Relaxed structures from a DFT study of interstitial O near the interface of SiO2 on Si0.5Ge0.5(001) strained to Si

They can include metastable forms and reference structures, such as a clean host or a free molecule. Learned potentials proposed many of the starting structures, and made any amorphous part.

A periodic cell (Ge44H6O70Si89, charge -2), relaxed in r2SCAN:
209
Lattice="10.8886 0 0 0 10.8886 0 0.5626 0.159 30.5215" pbc="T T T"
O 2.87 8.142 0.179
O 8.452 2.76 0.31
Si 3.913 9.405 0.516
Si 7.348 1.579 0.612
Si 4.469 4.162 0.57
Si 1.699 7.095 0.592
Si 1.384 1.264 0.725
Si 9.179 9.112 0.722
Si 7.52 7.373 0.756
Si 9.504 3.864 0.9
Si 2.827 5.384 1.828
Ge 5.603 8.281 1.871
Ge 5.758 2.776 1.98
Si 8.315 5.54 2.031
Ge 0.153 8.241 1.983
Si 2.807 10.844 2.032
Si 8.264 10.838 2.037
Ge 0.146 2.649 2.187
Ge 4.224 1.399 3.321
Ge 4.226 6.786 3.26
Si 1.57 4.099 3.392
Si 7.013 4.15 3.45
Si 6.881 9.56 3.432
Ge 9.603 1.274 3.512
Ge 9.717 6.825 3.453
Si 1.478 9.57 3.461
Si 2.881 8.173 4.727
Si 2.913 2.774 4.78
Si 8.321 2.769 4.836
Ge 0.185 5.407 4.843
Ge 5.537 5.432 4.802
Si 8.299 8.227 4.79
Ge 5.538 10.906 4.834
Ge 0.103 10.819 4.926
Ge 1.539 1.391 6.199
Ge 6.958 1.398 6.231
Si 4.193 4.097 6.239
Si 9.665 4.075 6.241
Ge 1.573 6.828 6.213
Ge 6.962 6.829 6.193
Si 4.157 9.521 6.194
Si 9.589 9.504 6.289
Ge 5.582 2.778 7.649
Si 2.861 5.43 7.645
Si 8.291 5.418 7.601
Ge 0.142 8.18 7.636
Ge 5.569 8.219 7.617
Si 2.829 10.859 7.606
Ge 0.157 2.751 7.654
Si 8.268 10.88 7.654
Ge 4.165 1.366 9.004
Ge 9.634 6.776 9.023
Si 1.501 9.54 9.041
Ge 9.624 1.364 9.063
Si 1.533 4.09 9.055
Si 6.975 4.106 9.051
Ge 4.194 6.823 9.056
Si 6.928 9.554 9.054
Si 2.871 2.75 10.444
Si 8.283 8.177 10.394
Ge 5.527 10.897 10.448
Si 8.29 2.767 10.471
Ge 5.588 5.425 10.469
Ge 11.012 5.391 10.453
Si 2.838 8.219 10.451
Ge 11.009 10.851 10.474
Ge 1.518 6.79 11.846
Si 9.578 9.49 11.818
Ge 1.541 1.368 11.857
Ge 6.894 1.41 11.873
Si 4.202 4.079 11.867
Si 9.641 4.078 11.888
Ge 6.987 6.824 11.87
Si 4.145 9.582 11.862
Ge 10.937 8.126 13.217
Ge 5.56 8.253 13.203
Si 8.199 10.813 13.178
Ge 11.043 2.736 13.27
Si 2.884 5.418 13.257
Si 8.316 5.423 13.293
Si 2.838 10.897 13.331
Ge 5.535 2.797 13.378
Ge 9.58 1.255 14.516
Ge 4.239 6.858 14.627
Si 1.43 9.457 14.569
Si 1.56 4.085 14.663
Si 6.991 4.152 14.747
Si 6.887 9.548 14.675
Ge 4.141 1.401 14.837
Ge 9.615 6.787 14.768
Si 10.9 10.723 15.883
Si 8.339 2.661 15.977
Si 2.774 8.174 15.976
Ge 11.095 5.39 16.108
Ge 5.782 5.712 16.122
Si 8.226 8.235 16.086
Si 2.978 2.997 16.234
Ge 5.585 10.885 16.191
O 1.038 0.871 16.63
Si 10.045 3.606 17.257
Si 7.278 1.168 17.438
Si 4.196 4.605 17.358
Si 1.795 6.593 17.41
Si 3.957 9.59 17.381
Si 9.398 9.747 17.378
O 2.255 2.659 17.725
Si 0.762 1.998 17.765
Ge 6.915 7.173 17.778
O 3.035 5.642 17.911
O 8.379 10.931 17.917
H 3.038 10.547 18.059
O 4.981 3.969 18.629
H 9.604 4.003 18.605
O 6.767 2.006 18.739
O 1.089 7.226 18.732
O 9.964 8.955 18.697
Si 5.312 8.532 18.917
O 11.174 1.235 19.103
Si 6.274 3.398 19.41
O 7.504 4.467 19.424
O 9.579 6.396 19.425
Si 10.603 7.667 19.463
Si 7.997 6.014 19.65
O 5.91 9.816 19.754
O 4.739 7.476 20.037
Si 10.873 1.192 20.7
O 5.776 3.115 20.894
O 10.966 8.119 20.963
O 9.295 1.094 21.052
O 7.757 6.34 21.223
O 4.69 0.76 21.333
O 0.626 2.545 21.285
Si 5.645 10.35 21.28
O 0.694 10.724 21.253
O 3.234 2.87 21.649
Si 4.543 7.603 21.656
Si 4.728 2.305 21.825
O 7.06 10.741 21.889
O 3.031 7.137 21.979
O 4.86 9.147 22.046
Si 10.931 9.409 21.957
O 1.556 4.852 22.062
Si 1.76 3.233 22.211
Si 8.575 0.242 22.282
O 9.392 9.715 22.32
O 5.553 6.654 22.467
Si 7.049 6.083 22.678
Si 2.367 5.977 22.905
O 7.039 4.518 23.077
O 5.302 2.489 23.315
O 0.893 9.091 23.281
O 8.649 1.06 23.616
O 3.559 5.188 23.637
O 1.664 2.688 23.722
O 7.771 6.92 23.852
O 1.435 6.652 24.026
Si 6.32 3.477 24.126
H 0.838 2.498 24.18
Si 0.737 8.03 24.496
O 10.08 7.709 24.723
O 7.33 2.62 24.989
O 5.459 4.385 25.152
Si 4.037 5.128 25.178
Si 8.658 7.147 25.194
Si 8.232 1.263 25.291
O 7.425 10.658 25.306
O 9.853 1.605 25.608
O 4.207 6.622 25.753
O 1.389 8.621 25.826
O 2.888 4.335 25.954
O 8.838 5.73 25.966
O 5.54 8.848 26.105
O 8.019 8.227 26.205
H 2.876 10.599 26.333
Si 7.013 9.502 26.356
O 0.917 2.731 26.717
Si 4.679 7.703 26.862
Si 2.245 9.43 26.948
Si 10.273 2.216 27.046
O 8.023 1.454 27.068
Si 2.169 3.599 27.18
O 9.539 3.614 27.489
Si 9.084 5.155 27.464
O 3.365 8.39 27.508
O 3.247 2.617 27.871
O 5.326 4.277 27.89
O 7.008 10.127 27.853
O 5.616 1.614 28.034
O 5.563 6.914 27.981
O 10.284 6.045 28.146
O 1.24 9.905 28.124
Si 7.037 0.837 28.181
O 10.47 1.118 28.247
O 1.75 4.767 28.222
O 7.712 5.347 28.308
Si 4.727 2.863 28.453
Si 6.127 5.515 28.565
Si 11.128 10.77 29.047
Si 0.649 5.574 29.065
O 7.564 1.114 29.693
O 10.018 9.753 29.684
O 1.412 6.811 29.778
H 7.836 7.249 29.848
O 4.991 10.425 29.866
O 4.601 3.13 30.055
O 10.951 4.591 30.195
O 5.843 5.437 30.18
H 2.597 2.358 30.33
O 0.997 0.428 30.365

A periodic cell (Ge44H6O70Si89), relaxed in r2SCAN:
209
Lattice="10.8886 0 0 0 10.8886 0 0.5626 0.159 30.5215" pbc="T T T"
O 2.875 8.211 0.156
O 8.404 2.694 0.251
Si 1.337 1.258 0.6
Si 4.498 4.177 0.558
Si 1.684 7.152 0.571
Si 3.97 9.361 0.594
Si 7.334 1.544 0.734
Si 9.18 9.135 0.727
Si 9.478 3.823 0.784
Si 7.534 7.384 0.751
Si 2.853 5.429 1.806
Ge 5.651 8.263 1.932
Si 2.822 0.032 1.968
Ge 5.751 2.805 2.034
Si 8.335 5.521 1.985
Ge 0.16 8.281 2.001
Ge 0.159 2.663 2.111
Si 8.336 10.849 2.131
Ge 4.236 1.412 3.331
Si 1.576 4.115 3.334
Ge 4.227 6.796 3.271
Si 7.043 4.178 3.445
Ge 9.731 6.816 3.42
Si 1.526 9.602 3.419
Ge 9.679 1.32 3.524
Si 6.909 9.583 3.469
Si 2.904 8.203 4.742
Si 2.906 2.795 4.772
Ge 0.207 5.412 4.827
Ge 5.576 5.465 4.815
Si 8.323 8.214 4.801
Ge 5.55 0.036 4.859
Si 8.351 2.794 4.851
Ge 0.173 10.849 4.932
Ge 1.571 1.417 6.219
Ge 6.983 1.417 6.229
Si 4.212 4.115 6.214
Si 9.693 4.099 6.243
Ge 1.585 6.838 6.196
Ge 6.986 6.845 6.217
Si 4.18 9.539 6.211
Si 9.63 9.519 6.259
Ge 5.597 2.797 7.65
Si 2.884 5.447 7.644
Si 8.32 5.432 7.623
Ge 0.164 8.189 7.638
Ge 5.586 8.232 7.642
Si 2.859 10.879 7.634
Si 8.301 10.891 7.649
Ge 0.171 2.767 7.674
Ge 4.194 1.388 9.015
Ge 9.657 6.797 9.032
Si 1.52 9.55 9.041
Ge 9.641 1.374 9.067
Si 1.557 4.108 9.053
Si 6.993 4.117 9.052
Ge 4.21 6.832 9.062
Si 6.957 9.571 9.052
Si 8.301 8.19 10.41
Si 2.89 2.766 10.459
Si 8.301 2.772 10.484
Ge 5.609 5.437 10.48
Ge 11.037 5.408 10.465
Si 2.852 8.227 10.465
Ge 5.558 10.914 10.459
Ge 11.028 10.861 10.484
Si 9.597 9.504 11.827
Ge 1.559 1.376 11.86
Ge 6.911 1.422 11.891
Si 4.222 4.093 11.874
Si 9.658 4.088 11.885
Ge 1.536 6.802 11.861
Ge 7.003 6.834 11.878
Si 4.166 9.594 11.86
Ge 10.95 8.137 13.234
Ge 5.573 8.261 13.214
Si 8.217 10.82 13.196
Ge 11.054 2.738 13.276
Si 2.904 5.428 13.272
Si 8.334 5.43 13.302
Si 2.858 10.905 13.338
Ge 5.548 2.808 13.394
Ge 9.594 1.266 14.53
Ge 4.25 6.871 14.639
Si 1.449 9.468 14.576
Si 1.575 4.086 14.658
Si 6.904 9.55 14.685
Ge 4.154 1.407 14.843
Si 7.006 4.163 14.756
Ge 9.625 6.795 14.776
Si 10.914 10.727 15.897
Si 8.355 2.673 15.992
Si 2.786 8.186 15.992
Ge 11.114 5.393 16.099
Ge 5.794 5.721 16.127
Si 8.231 8.229 16.106
Si 2.98 2.996 16.243
Ge 5.601 10.891 16.193
O 1.042 0.884 16.636
Si 10.062 3.626 17.263
Si 7.295 1.166 17.444
Si 4.205 4.604 17.355
Si 1.804 6.591 17.414
Si 3.97 9.61 17.386
Si 9.413 9.739 17.393
O 2.26 2.664 17.729
Si 0.763 2.008 17.779
Ge 6.919 7.164 17.8
O 3.049 5.644 17.902
O 8.394 10.928 17.913
H 3.051 10.576 18.048
O 5.005 3.958 18.602
H 9.636 4.05 18.605
O 6.777 1.991 18.743
O 1.072 7.196 18.726
O 9.973 8.944 18.705
Si 5.316 8.538 18.922
O 11.136 1.246 19.099
Si 6.292 3.394 19.399
O 7.531 4.451 19.388
O 9.558 6.407 19.485
Si 10.607 7.657 19.484
Si 7.985 5.995 19.686
O 5.955 9.807 19.748
O 4.699 7.503 20.03
Si 10.848 1.225 20.705
O 5.79 3.14 20.884
O 11.018 8.122 20.964
O 9.262 1.127 21.069
O 4.65 0.796 21.19
Si 5.604 10.39 21.241
O 0.659 10.75 21.246
O 0.576 2.585 21.269
O 7.678 6.261 21.253
O 3.185 2.938 21.444
Si 4.474 7.659 21.647
Si 4.645 2.335 21.71
Si 10.92 9.422 21.937
O 6.997 10.809 21.912
O 1.517 4.886 22
O 2.966 7.191 21.963
O 4.79 9.212 22.009
Si 8.549 0.2 22.222
Si 1.752 3.264 22.163
O 9.34 9.67 22.201
O 5.487 6.736 22.48
Si 6.948 6.102 22.713
Si 2.283 6.016 22.863
O 5.128 2.475 23.234
O 6.826 4.565 23.196
O 0.832 9.156 23.299
O 1.793 2.708 23.643
O 3.472 5.249 23.634
O 8.687 0.886 23.657
O 7.721 6.963 23.836
O 1.318 6.681 23.962
Si 6.079 3.443 24.123
H 1.057 2.473 24.296
Si 0.68 8.065 24.487
O 10.016 7.815 24.75
O 7.115 2.521 24.908
Si 7.946 1.143 25.086
O 5.172 4.186 25.232
Si 3.84 5.087 25.189
Si 8.592 7.234 25.179
O 6.943 10.748 25.338
O 10.967 2.036 25.424
O 4.178 6.542 25.802
O 1.402 8.58 25.819
O 2.594 4.437 25.962
O 8.76 5.837 25.972
O 7.921 8.363 26.128
O 8.895 1.241 26.345
O 5.39 8.816 26.282
Si 6.837 9.534 26.391
H 2.931 10.481 26.495
Si 10.258 2.168 26.877
Si 4.596 7.579 26.953
Si 2.208 9.316 27.011
O 9.298 3.533 27.262
Si 2.176 3.733 27.346
Si 9.132 5.109 27.375
O 0.79 3.019 27.459
O 3.267 8.221 27.628
O 3.392 2.734 27.744
O 5.666 4.128 27.941
O 6.984 10.115 27.916
O 10.474 5.884 27.964
O 5.546 6.802 28.035
O 10.45 1.048 28.17
O 5.55 1.453 28.242
O 1.192 9.778 28.183
O 7.881 5.469 28.388
Si 4.806 2.863 28.459
O 2.116 4.945 28.466
Si 6.287 5.474 28.595
Si 6.273 0.209 28.961
Si 0.746 5.57 29.041
Si 11.061 10.74 28.989
O 9.941 9.749 29.693
H 7.807 7.338 29.84
O 5.163 10.239 29.807
O 1.279 6.887 29.856
O 7.338 0.845 30.008
H 2.543 2.295 30.144
O 4.571 3.163 30.059
O 10.943 4.571 30.119
O 5.956 5.403 30.215
O 0.942 0.36 30.356

A periodic cell (Ge44H6O70Si89, charge -2), relaxed in r2SCAN:
209
Lattice="10.8886 0 0 0 10.8886 0 0.5626 0.159 30.5215" pbc="T T T"
O 2.881 8.191 0.152
O 8.387 2.686 0.257
Si 1.339 1.256 0.618
Si 4.495 4.162 0.567
Si 1.687 7.136 0.586
Si 3.96 9.35 0.612
Si 9.187 9.14 0.741
Si 7.319 1.541 0.766
Si 9.451 3.818 0.807
Si 7.541 7.39 0.763
Si 2.849 5.414 1.794
Ge 5.649 8.262 1.933
Si 2.813 0.019 1.975
Ge 5.745 2.805 2.044
Si 8.323 5.519 1.992
Ge 0.168 8.272 1.996
Ge 0.139 2.657 2.111
Si 8.326 10.844 2.131
Ge 4.229 1.404 3.341
Si 1.571 4.105 3.337
Ge 4.222 6.785 3.275
Ge 9.728 6.812 3.424
Si 1.517 9.595 3.438
Ge 9.668 1.309 3.541
Si 7.034 4.179 3.466
Si 6.906 9.578 3.479
Si 2.9 8.197 4.729
Si 2.902 2.791 4.765
Si 8.349 2.792 4.842
Ge 0.202 5.406 4.82
Ge 5.564 5.457 4.816
Si 8.322 8.211 4.792
Ge 5.544 0.029 4.858
Ge 0.166 10.846 4.932
Ge 1.569 1.416 6.223
Ge 6.98 1.418 6.23
Si 4.202 4.108 6.223
Si 9.688 4.093 6.246
Ge 1.583 6.835 6.195
Ge 6.982 6.843 6.216
Si 4.172 9.53 6.213
Si 9.625 9.513 6.264
Ge 5.595 2.794 7.641
Si 2.876 5.442 7.633
Si 8.313 5.428 7.61
Ge 0.16 8.187 7.628
Ge 5.587 8.232 7.632
Si 2.853 10.875 7.621
Si 8.296 10.887 7.637
Ge 0.171 2.768 7.665
Ge 4.192 1.381 9.011
Si 6.991 4.114 9.05
Ge 9.655 6.791 9.026
Si 1.516 9.548 9.038
Ge 9.639 1.37 9.061
Si 1.553 4.108 9.055
Ge 4.208 6.828 9.056
Si 6.955 9.57 9.052
Si 2.89 2.764 10.443
Si 2.853 8.226 10.449
Si 8.303 8.19 10.395
Ge 5.555 10.911 10.449
Si 8.302 2.771 10.469
Ge 5.605 5.434 10.467
Ge 11.032 5.405 10.456
Ge 11.025 10.859 10.472
Si 9.596 9.502 11.821
Ge 1.558 1.377 11.851
Ge 6.913 1.42 11.883
Si 4.22 4.09 11.867
Si 9.656 4.085 11.88
Ge 1.534 6.803 11.852
Ge 7.003 6.834 11.867
Si 4.165 9.591 11.853
Ge 10.951 8.14 13.222
Ge 5.575 8.261 13.198
Si 8.219 10.821 13.184
Ge 11.056 2.74 13.262
Si 2.902 5.427 13.257
Si 8.332 5.429 13.287
Si 2.856 10.904 13.323
Ge 5.548 2.808 13.38
Ge 9.6 1.265 14.521
Ge 4.253 6.87 14.626
Si 1.449 9.47 14.571
Si 1.576 4.086 14.651
Si 7.006 4.162 14.745
Si 6.904 9.55 14.674
Ge 4.153 1.408 14.834
Ge 9.626 6.795 14.764
Si 10.916 10.729 15.892
Si 8.359 2.675 15.978
Si 2.79 8.185 15.978
Ge 11.114 5.395 16.087
Ge 5.793 5.718 16.115
Si 8.23 8.229 16.092
Si 2.976 2.993 16.236
Ge 5.602 10.893 16.179
O 1.039 0.873 16.655
Si 10.067 3.624 17.252
Si 4.206 4.601 17.343
Si 7.297 1.169 17.428
Si 1.806 6.592 17.401
Si 3.974 9.608 17.374
Si 9.411 9.739 17.377
O 2.258 2.663 17.724
Si 0.761 2.007 17.791
Ge 6.919 7.166 17.789
O 3.051 5.645 17.891
O 8.393 10.928 17.9
H 3.053 10.573 18.036
O 5.013 3.959 18.588
H 9.637 4.058 18.589
O 6.786 1.997 18.728
O 1.077 7.205 18.712
O 9.973 8.946 18.69
Si 5.324 8.545 18.911
O 11.118 1.261 19.112
Si 6.303 3.402 19.387
O 7.542 4.46 19.362
O 9.565 6.418 19.48
Si 10.615 7.667 19.476
Si 7.992 6.001 19.676
O 5.975 9.816 19.723
O 4.707 7.523 20.03
Si 10.884 1.269 20.738
O 5.82 3.159 20.875
O 11.03 8.143 20.948
O 4.679 0.819 21.142
O 9.301 1.174 21.135
O 7.686 6.254 21.245
Si 5.631 10.418 21.213
O 0.681 10.767 21.24
O 0.643 2.619 21.251
O 3.214 2.964 21.421
Si 4.488 7.694 21.649
Si 4.655 2.354 21.691
O 1.582 4.931 21.924
Si 10.937 9.443 21.928
O 7.027 10.831 21.872
O 2.981 7.251 21.98
O 4.819 9.248 21.993
Si 8.568 0.217 22.249
Si 1.791 3.293 22.233
O 9.356 9.685 22.189
O 5.513 6.779 22.474
Si 6.959 6.117 22.712
Si 2.295 6.035 22.84
O 5.175 2.453 23.208
O 6.816 4.588 23.204
O 0.84 9.165 23.291
O 3.5 5.315 23.63
O 8.649 0.829 23.713
O 1.763 2.853 23.709
O 7.753 6.978 23.821
O 1.3 6.685 23.93
Si 6.084 3.437 24.116
Si 0.692 8.071 24.475
H 0.665 2.298 24.836
O 10.027 7.849 24.772
O 7.139 2.544 24.905
Si 7.931 1.148 25.142
O 5.149 4.15 25.218
Si 3.853 5.103 25.178
Si 8.599 7.261 25.179
O 10.787 1.869 25.297
O 6.886 10.778 25.38
O 4.274 6.547 25.779
O 1.441 8.575 25.796
O 2.613 4.535 26.007
O 8.759 5.868 25.977
O 7.908 8.391 26.111
O 5.38 8.833 26.334
Si 6.824 9.555 26.421
O 8.802 1.245 26.455
H 2.957 10.447 26.561
Si 10.256 2.132 26.816
Si 4.619 7.558 26.969
Si 2.219 9.271 27.03
O 9.337 3.542 27.198
O 0.808 2.98 27.315
Si 2.169 3.728 27.325
Si 9.15 5.107 27.36
O 3.26 8.15 27.632
O 3.397 2.737 27.72
O 5.679 4.114 27.937
O 10.486 5.886 27.957
O 6.988 10.104 27.954
O 10.523 1.018 28.11
O 5.571 6.786 28.051
O 5.538 1.438 28.241
O 1.183 9.705 28.193
O 7.9 5.44 28.386
Si 4.803 2.856 28.452
O 2.083 4.88 28.505
Si 6.307 5.45 28.605
Si 6.261 0.207 28.983
Si 11.081 10.721 28.979
Si 0.732 5.554 29.06
O 9.943 9.771 29.705
O 5.145 10.237 29.819
O 1.28 6.867 29.867
H 7.81 7.339 29.853
O 7.312 0.852 30.032
O 4.573 3.156 30.05
O 10.89 4.571 30.121
H 2.552 2.317 30.187
O 5.973 5.376 30.221
O 0.982 0.358 30.325

A periodic cell (Ge44H6O70Si89), relaxed in HSE06:
209
Lattice="10.8886 0 0 0 10.8886 0 0.5626 0.159 30.5215" pbc="T T T"
O 2.872 8.138 0.166
O 8.386 2.641 0.295
Si 1.702 7.059 0.596
Si 1.32 1.124 0.692
Si 4.38 4.187 0.662
Si 3.945 9.291 0.661
Si 7.281 1.525 0.781
Si 9.119 9.028 0.84
Si 9.436 3.778 0.856
Si 7.484 7.296 0.852
Si 2.803 5.409 1.917
Ge 5.702 2.786 2.045
Ge 0.142 8.176 2.002
Ge 5.613 8.209 1.993
Si 2.811 10.83 2.038
Ge 0.139 2.606 2.124
Si 8.3 5.447 2.063
Si 8.269 10.802 2.138
Ge 4.212 1.371 3.368
Si 1.536 4.054 3.397
Ge 4.197 6.763 3.356
Ge 9.636 1.263 3.54
Si 6.994 4.124 3.505
Ge 9.712 6.752 3.469
Si 1.485 9.516 3.459
Si 6.878 9.542 3.514
Si 2.888 2.75 4.798
Si 2.87 8.165 4.782
Si 8.307 8.178 4.811
Si 8.326 2.742 4.858
Ge 0.177 5.357 4.871
Ge 5.548 5.419 4.858
Ge 0.138 10.8 4.93
Ge 5.526 10.89 4.887
Ge 1.545 1.369 6.229
Ge 1.565 6.793 6.232
Ge 6.973 6.813 6.236
Si 4.15 9.507 6.238
Ge 6.968 1.38 6.256
Si 9.657 4.047 6.27
Si 4.184 4.071 6.253
Si 9.607 9.479 6.28
Si 8.302 5.399 7.624
Ge 0.147 8.162 7.643
Ge 5.576 8.208 7.641
Si 2.837 10.85 7.636
Ge 0.158 2.73 7.672
Ge 5.59 2.768 7.659
Si 2.868 5.41 7.659
Si 8.289 10.856 7.653
Ge 4.18 1.358 9.015
Ge 9.645 6.765 9.032
Si 1.508 9.524 9.047
Ge 9.63 1.344 9.072
Si 1.542 4.075 9.06
Si 6.984 4.095 9.062
Ge 4.202 6.808 9.066
Si 6.946 9.546 9.058
Si 2.888 2.747 10.444
Si 8.298 8.171 10.391
Ge 5.552 10.896 10.446
Si 8.305 2.76 10.47
Ge 5.606 5.422 10.471
Ge 11.032 5.386 10.452
Si 2.853 8.213 10.45
Ge 11.025 10.842 10.476
Ge 1.562 1.362 11.849
Ge 1.538 6.787 11.842
Si 9.591 9.486 11.809
Ge 6.91 1.414 11.87
Si 4.219 4.078 11.858
Si 9.659 4.075 11.878
Ge 7.007 6.823 11.866
Si 4.164 9.581 11.85
Si 2.912 5.421 13.241
Ge 10.955 8.128 13.2
Ge 5.585 8.26 13.188
Si 8.22 10.814 13.159
Ge 11.07 2.739 13.252
Si 8.342 5.427 13.278
Si 2.865 10.898 13.316
Ge 5.559 2.809 13.364
Ge 9.603 1.261 14.485
Si 1.454 9.458 14.542
Si 1.592 4.09 14.637
Ge 4.267 6.863 14.605
Si 7.018 4.165 14.728
Ge 9.637 6.796 14.75
Si 6.912 9.561 14.655
Ge 4.169 1.412 14.812
Si 10.935 10.74 15.844
Si 8.375 2.677 15.941
Si 2.802 8.181 15.942
Ge 11.132 5.404 16.068
Ge 5.82 5.735 16.1
Si 8.263 8.264 16.058
Si 3.018 3.013 16.201
Ge 5.62 10.909 16.163
O 1.081 0.901 16.556
Si 10.082 3.627 17.213
Si 4.234 4.62 17.333
Si 3.97 9.625 17.324
Si 9.438 9.778 17.346
Si 7.321 1.193 17.404
Si 1.836 6.596 17.37
Si 0.804 2.023 17.69
O 2.296 2.671 17.687
Ge 6.939 7.219 17.745
O 3.071 5.651 17.884
O 8.415 10.954 17.888
H 3.053 10.574 18.011
O 5.031 3.993 18.605
H 9.654 4.023 18.566
O 6.833 2.052 18.703
O 1.12 7.235 18.682
O 10.007 8.985 18.664
Si 5.327 8.59 18.856
O 11.209 1.24 19.018
Si 6.351 3.453 19.352
O 7.569 4.53 19.37
O 9.612 6.452 19.444
Si 10.656 7.702 19.418
Si 8.028 6.08 19.613
O 5.922 9.891 19.681
O 4.746 7.575 20.011
Si 10.974 1.262 20.61
O 5.905 3.196 20.865
O 11.078 8.177 20.903
O 9.396 1.203 21.018
O 0.752 2.623 21.131
O 7.74 6.402 21.188
Si 5.676 10.445 21.186
O 0.774 10.804 21.2
O 4.75 0.867 21.279
O 3.332 3.014 21.547
Si 4.557 7.735 21.613
Si 4.804 2.414 21.74
O 7.117 10.824 21.774
O 1.628 4.98 21.905
Si 11.023 9.474 21.865
O 3.051 7.29 21.977
O 4.904 9.272 22.003
Si 8.643 0.26 22.112
Si 1.836 3.364 22.058
O 9.459 9.756 22.183
O 5.539 6.783 22.454
Si 7.046 6.261 22.646
Si 2.367 6.091 22.814
O 7.016 4.734 23.184
O 0.931 9.195 23.233
O 5.346 2.599 23.253
O 8.683 0.975 23.544
O 1.547 2.823 23.547
O 3.511 5.272 23.611
O 7.766 7.2 23.754
O 1.385 6.714 23.925
Si 6.278 3.617 24.103
H 1.96 3.245 24.304
Si 0.766 8.117 24.42
O 10.108 7.859 24.696
O 7.365 2.758 24.916
Si 8.078 1.318 24.988
Si 8.599 7.561 25.088
O 5.334 4.354 25.189
Si 3.924 5.121 25.154
O 6.96 0.216 25.441
O 2.718 4.236 25.8
O 4.094 6.572 25.823
O 1.472 8.646 25.754
O 8.073 8.842 25.914
O 9.351 1.354 25.988
O 8.525 6.313 26.1
O 5.514 8.825 26.152
Si 6.83 9.767 26.349
O 0.817 2.553 26.645
H 2.753 10.654 26.567
O 9.293 4.065 26.817
Si 4.639 7.661 26.883
Si 2.195 9.369 27.003
Si 2.008 3.557 27.089
Si 10.281 1.948 27.151
Si 8.921 5.545 27.439
O 3.366 8.387 27.547
O 3.144 2.701 27.842
O 9.464 3.157 27.935
O 6.856 10.255 27.895
O 5.36 4.178 27.972
O 1.49 4.745 28.033
O 5.496 6.858 28.001
O 10.19 6.192 28.218
O 1.156 9.6 28.216
O 10.504 0.825 28.268
O 5.342 1.498 28.363
O 7.656 5.423 28.42
Si 4.565 2.892 28.569
Si 6.063 5.485 28.64
Si 6.145 0.263 29.036
Si 0.555 5.57 29.05
Si 11.082 10.493 29.143
O 1.481 6.684 29.771
O 9.908 9.57 29.761
H 7.767 7.26 29.937
O 5.125 10.208 29.868
O 7.268 0.907 29.991
H 2.472 2.076 30.137
O 4.333 3.237 30.135
O 10.844 4.572 30.149
O 5.755 5.429 30.235
O 0.947 0.17 30.451
